DFT results

With r²SCAN+rVV10, we obtain for substoichiometric polar Pca2_1 Hf<sub>0.5</sub>Zr<sub>0.5</sub>O<sub>2</sub> with uncompensated oxygen vacancies occupying 1.56% of the O sublattice ((111) film, +2% biaxial strain, one Hf<sub>16</sub>Zr<sub>16</sub>O<sub>63</sub> SQS) (remark: not checked against measurements) a one third of the trace of the static dielectric tensor at fixed strain of 25.4, a clamped out-of-plane dielectric constant of the film (static) of 24.0, a mean high-frequency relative permittivity of 5.08, a static dielectric constant along the long a axis at fixed strain of 21.5, a strain-clamped static dielectric constant ε<sub>bb</sub> of 27.4 and an ε<sub>33</sub>^S (static, polar axis c) of 27.2.
Calculations on the decomposition CH<sub>3</sub>C(CH)O* → CH<sub>3</sub>C(C)O* + H* over MnP-structured RhSi (011), Si termination, axes b < a < c with harmonic transition-state theory on rev-vdW-DF2 (remark: this method missed its lab check on barriers) yield a log10 of the forward rate constant in s⁻¹ at 200 °C of -0.4, a log10 of the forward rate constant in s⁻¹ at 300 °C of 2.0, a log10 of the forward rate constant in s⁻¹ at 400 °C of 3.7 and a log10(k<sub>rev</sub>/s⁻¹) at 300 °C, per site at unit coverages of 8.2.
With HSE06 hybrid DFT, we obtain for N on O's site in amorphous Ga-Zn oxide (Ga:Zn = 1:5) (at an O site originally bonded to Ga at 1.84 Å, Zn at 1.96 Å, Zn at 2.06 Å, Zn at 2.15 Å) (remark: a learned potential made the glass; not checked against measurements, and a related check on crystals missed; one site in one model) a (+/−) thermodynamic transition level above the valence band edge of 1.08 eV.
With B3LYP-D4/C-PCM, we obtain for the third transition state in the aqueous cleavage of the Si-Ge bond of SiH(GeH3)2-GeH3 (a cluster model of SiGe) by water (3 further explicit waters, in pure water, associative path; at this point: 2 H transfers) a Si(central)–Ge(leaving) bond length of 4.132 angstrom and an absolute value of the imaginary frequency of 1324 1/cm.
With PBE0-D3(BJ), we obtain for gaseous As(SiMe3)3 a μ of 1.22 D, an energy of the highest-lying occupied molecular orbital of -6.18 eV, a calculated HOMO–LUMO gap of 5.85 eV, an E<sub>ZPE</sub> of 883.3 kJ/mol, a standard molar entropy at 298 K of 673 J/(mol K) and a calculated harmonic wavenumber of the strongest IR absorption band of 858 1/cm.
Calculations on (Be, O)-codoped GaN in the layered hexagonal structure (buckling fixed at zero, 4.17% cation and 4.17% anion substitution, respectively) (unstressed, disorder represented by a single Ga<sub>46</sub>Be<sub>2</sub>N<sub>46</sub>O<sub>2</sub> quasirandom cell) with r2SCAN meta-GGA (remark: the same calculation in HSE06 missed its lab check) yield a calculated VBM–CBM gap (counting any defect levels) of 1.9 eV.
With r2SCAN meta-GGA, we obtain for a Zn atom (neighbours O at 1.86, 2.06 and 2.08 Å; H at 1.59 Å; nearest metal In at 2.96 Å; 1.59 Å from the defect) at interstitial H (charge -1; as H on metal; nearest metals Zn at 1.6 Å, Zn at 1.7 Å, In at 3.3 Å, Zn at 3.4 Å and Zn at 3.4 Å) in underdense amorphous InGaZnO<sub>4</sub> of density 5.24 g/cm³ (remark: not checked against measurements; a learned potential made the glass; usually not the lowest form at this charge; without the cell's charged background, about 0.2 eV higher per unit of positive charge; with the core hole its sign may differ) an initial-state Zn 1s core-level shift (CLS) from the mean Zn binding energy in the defect-free film of 0.36 eV and a defect-induced initial-state shift in the Zn 1s binding energy of the same atom of 0.03 eV.
Calculations on the B–F pair (neutral atoms, isolated) (lowest electronic state obtained, classical binary collision, repulsive part of the potential only, boron on fluorine at rest, incident energy in the lab frame) with scalar-relativistic r²SCAN (remark: not checked against measurements) yield a S<sub>n</sub> at 157 eV of 83.1 eV Å², a S<sub>n</sub> at 471 eV of 135 eV Å², a S<sub>n</sub> at 1569 eV of 158 eV Å² and a S<sub>n</sub> at 4707 eV of 154 eV Å².
Calculations on interstitial oxygen in amorphous indium gallium zinc oxide (In:Ga:Zn = 2:1:1) (at a site where it rests at charge 0 as a peroxide ion, with O bonded to In at 2.19 Å, In at 2.19 Å, and O bonded to Zn at 1.94 Å, Zn at 2.04 Å) with HISS (remark: a learned potential made the glass; not checked against measurements, and a related check on crystals missed; a single hole may be bound too weakly; one site in one model) yield a (0/−) thermodynamic transition level below the conduction band edge of 0.49 eV, a (−/2−) thermodynamic transition level below the conduction band edge of 2.12 eV, a (0/−) thermodynamic transition level above the valence band edge of 2.77 eV and a (−/2−) thermodynamic transition level above the valence band edge of 1.15 eV.
Calculations on Ca on Sn's site in rutile SnO2 (P42/mnm) (charge -2, no free-carrier scattering, 1e20 defects/cm³, averaged over directions) with HSE06 (partly with r²SCAN force constants) + T-matrix and Boltzmann transport (remark: the same calculation in r2SCAN missed its lab check on dopants that give free carriers; the defect's scattering is probably a little low) yield a lattice contribution to the thermal conductivity at 200 K of 58.9 W m⁻¹ K⁻¹, a lattice contribution to the thermal conductivity at 400 K of 28.5 W m⁻¹ K⁻¹ and a lattice contribution to the thermal conductivity at 600 K of 18.9 W m⁻¹ K⁻¹.
Calculations on InP (F-43m) with 6.25% of the P atoms replaced by Se (1.2×10²¹ cm⁻³) (neutral dopants in a periodic supercell, lattice constants fixed at the undoped r2SCAN+rVV10 values, without SOC) with r2SCAN meta-GGA (remark: the same calculation in HSE06 missed its lab check; the sampled k-points may miss some valleys) yield a Fermi energy measured from the top of the valence band of 2.079 eV, a blue shift of the absorption edge of 1.097 eV, an optical m* for n-type carriers of 0.301 m_0 and an unscreened plasma frequency of 2.37 eV.
With RPBE on r²SCAN geometries, we obtain for Hf_Ru at the (112) APB in intermetallic RuAl (Pm-3m) (fault vector 1/2[11-1], slid laterally off the ideal configuration) (remark: not checked against measurements) a ΔE<sub>seg</sub> (site adjacent to the fault plane, nearest position, negative = segregation favored) of -0.764 eV.
With a mean-field microkinetic model on r²SCAN+rVV10//rev-vdW-DF2 (worse than guessing on published processes), we obtain for Mo thermal ALD on Mo(110) with MoBr<sub>4</sub> as the precursor and H<sub>2</sub>O as the co-reactant (doses: 10 Pa for 2 s then 100 Pa for 10 s, with 5 s purges) (remark: this model missed its lab check; saturation is unsure, as dense layers rebuild the surface; no growth of Mo, with solid MoBr2 favoured; that may be false, as this functional puts deposition too far uphill) a net growth per cycle of molybdenum at a deposition temperature of 100 °C of 0.00 atoms/nm², a net growth per cycle of molybdenum at a deposition temperature of 200 °C of 0.00 atoms/nm² and a net growth per cycle of molybdenum at a deposition temperature of 300 °C of 0.00 atoms/nm².
With rev-vdW-DF2, we obtain for an adlayer of iPr-dad on Al/Ni-terminated NiAl(110) (1.64 nm² cell, iPr-dad: 1,4-diisopropyl-1,4-diazabutadiene) (remark: not checked against measurements) an adsorption energy per adsorbate averaged over the adlayer, 0.6 per square nanometre, negative if bound of -2.15 eV, an adsorption energy per adsorbate averaged over the adlayer, 1.2 per square nanometre, negative if bound of -2.12 eV, an adsorption energy per adsorbate averaged over the adlayer, 1.8 per square nanometre, negative if bound of -1.98 eV and an adsorption energy per adsorbate averaged over the adlayer, 2.4 per square nanometre, negative if bound of -1.31 eV.
Calculations on an O atom (bonded to 1 In and 2 Ga; 3.63 Å from the defect) at interstitial H (charge +1; as a hydroxyl; nearest metals Ga at 2.4 Å, In at 2.5 Å, Ga at 2.6 Å, In at 2.7 Å and Ga at 2.8 Å) in a-In-Ga-O (cation ratio In:Ga = 1:2) with r2SCAN meta-GGA (remark: such values missed their lab check; a learned potential made the glass) yield a ¹⁷O quadrupole coupling constant (C_Q) of 5.37 MHz and a quadrupolar asymmetry parameter η<sub>Q</sub> of 0.86.
With HSE06 + transition-state theory with r²SCAN prefactors, we obtain for interstitial hydrogen in amorphous indium gallium zinc oxide (In:Ga:Zn = 2:1:2) (161-atom supercell, sample 3) (remark: a learned potential made the glass; the activation energy is too high, to judge by measurements) a log10 diffusion coefficient (cm²/s) of the defect with charge +1 at T = 100 °C of -15.8, a log10 diffusion coefficient (cm²/s) of the defect with charge +1 at T = 200 °C of -13.0, a log10 diffusion coefficient (cm²/s) of the defect with charge +1 at T = 300 °C of -11.2 and a log10 diffusion coefficient (cm²/s) of the defect with charge +1 at T = 400 °C of -9.9.
Calculations on gaseous Mo(CO)2(PH3) (name: dicarbonyl(phosphine)molybdenum) with ωB97M-V//ωB97X-D3(BJ) (remark: a ground state's spin is unsure) yield an energy change of the cation on relaxation from the neutral geometry of -0.35 eV.
With HSE06 on r²SCAN geometries, we obtain for H-doped β-Ga<sub>2</sub>O<sub>3</sub> (C2/m, 1.67% of O sites substituted, 9.5×10²⁰ cm⁻³) (dopants: neutral and periodic, site neighbors: 3 Ga (1 tetrahedral), lattice: undoped r2SCAN, site symmetry: m, SOC: off) (remark: not checked against measurements; another form is close in energy, and other methods may prefer it; the Fermi level is uncertain) a Fermi level position with respect to the conduction band edge (E<sub>F</sub> − E<sub>c</sub>) of 0.884 eV.
Calculations on the aqueous cleavage of the Si-C bond of SiF3-CH3 (a cluster model of a low-k organosilicate) by F⁻ with NH4⁺ (3 further explicit waters, etchant at 1 mol/L, its parts already together, associative path) with PBE0-D3(BJ)/SMD//B3LYP-D4 (remark: this method missed its lab check) yield a relative Gibbs energy of the post-reaction complex (25 °C, separated reactants as zero) of -91.4 kJ/mol.
With r2SCAN meta-GGA, we obtain for brittle cleavage parallel to the (110) crystallographic plane of intermetallic PtAl<sub>2</sub> (Fm-3m) (fluorite structure, cleaved between atomic layers 2.09 Å apart, both surfaces terminated by Pt and Al) a number of broken bonds per unit area of 32.5 per nm² and a constrained (uniaxial-strain) modulus M normal to the plane of 205 GPa.
With transition-state theory on rev-vdW-DF2//r²SCAN+rVV10, we obtain for the reaction Ru(tmm)(CO)3 → Ru(tmm)(CO)2* + CO (Ru(tmm)(CO)3 = tricarbonyl(trimethylenemethane)ruthenium) on a-SiO<sub>2</sub> surface terminated by 4.1 Si-CH<sub>3</sub> nm⁻² (1.45 nm² slab cell, gas phase at 10 Pa) (remark: this method missed its lab check on sticking probabilities; may include the release of crowding strain; one patch of a glass that a learned potential made; the saddle may be that of another motion; the slab may have a lower form) an Arrhenius E<sub>a</sub> of the reaction from the adsorbed state at 250 °C of 1.83 eV, a log10(k/s⁻¹) from the adsorbed state at 250 °C of -2.8, a log10(k<sub>rev</sub>/s⁻¹) at 250 °C of 9.3 and a log10 of the reactive sticking coefficient at 250 °C of -16.1.
Calculations on the reaction CH2C* → CH2* + C* on Sc/Si-terminated ScSi(010) (axes c < a < b) with harmonic transition-state theory on rev-vdW-DF2 (remark: this method missed its lab check on barriers; the program warned about an electronic state) yield a log10 of the forward rate constant in s⁻¹ at 200 °C of -5.2, a log10 of the forward rate constant in s⁻¹ at 300 °C of -1.9, a log10 of the forward rate constant in s⁻¹ at 400 °C of 0.3 and a log10(k<sub>rev</sub>/s⁻¹) at 300 °C, per site at unit coverages of 5.8.
With optB88-vdW//r²SCAN+rVV10, we obtain for the reaction [C2H5S]* + Ru(tmm)(CO)3 → [C2H5S]Ru(tmm)(CO)2* + CO (Ru(tmm)(CO)3 = tricarbonyl(trimethylenemethane)ruthenium) at a full inhibitor layer of ethanethiol (bound by EtSH → C2H5S* + ½ H2; 6.3 per nm²) on clean ruthenium (0001) surface (A = 1.57 nm² per cell) (remark: not checked against measurements; from a constrained structure, not a true saddle) an E<sub>TS</sub> relative to the separated reactants of 4.61 eV and an E<sub>a</sub> from the adsorbed state of 5.06 eV.
Calculations on wz-AlN alloyed with P at an anion fraction of 4.17% (fully relaxed Al<sub>48</sub>P<sub>2</sub>N<sub>46</sub> supercell, single-domain) with HSE06 hybrid DFT (remark: not checked against measurements) yield an elastic stiffness coefficient c11 (Voigt notation) of 386 GPa, an elastic stiffness coefficient c12 (Voigt notation) of 138 GPa, an elastic stiffness coefficient c13 (Voigt notation) of 104 GPa, an elastic stiffness coefficient c33 (Voigt notation) of 370 GPa and an elastic stiffness coefficient c44 (Voigt notation) of 115 GPa.